Crystal & Symmetry & Theory & Volume per atom [Å³/atom] \\
\hline
O6ScSr2Ti & Fm-3m, #225 & OFR2 & 13 \\
Hf2MgO5 & Cmcm, #63 & SevenNet-0 (machine-learned potential) & 14 \\